DFT results

BiRhSm [Pnma, #62] was studied in r2SCAN, where its ε′(633 nm) equals 6.6 and its absorptive part ε_2 of the complex permittivity for 633 nm light equals 13.
Within r2SCAN, Rh6NiFe [P4/mmm, #123] is found to have an E_form of -0.03 eV atom⁻¹.
TlGeI2Br [I4cm, #108] was studied in r2SCAN+rVV10, where its avg. Bader vol. (Tl) equals 36.7 Å^3, its avg. Bader vol. (Ge) equals 18.2 Å^3, its avg. Bader vol. (I) equals 44.9 Å^3 and its avg. Bader vol. (Br) equals 38.5 Å^3.
Within r2SCAN+rVV10, YSr2KI8 [P2/m, #10] is found to have a calculated minimum direct band gap with spin-orbit coupling of 3.26 eV.
Within r2SCAN+U, Sn2PuInBr8 [P-1, #2] is found to have a magnitude of the Pu spin magnetic moment with spin-orbit coupling of 4.66 Bohr magnetons and a total spin magnetic moment with spin-orbit coupling of 4.86 μB per formula unit.
Pt3YBa4O12 [C2/m, #12] was studied in r2SCAN, where its compression modulus equals 110 GPa.
LiMnCr2F8 [Cmm2] was studied in HSE06, where its highest Mn on-site moment magnitude within atom-centered spheres equals 4.26 Bohr magnetons and its highest Cr on-site moment magnitude within atom-centered spheres equals 3.12 Bohr magnetons.
Within HSE06, BaPuO4(OH)·H2O [P-1] is found to have a calculated energy gap of 3.60 eV.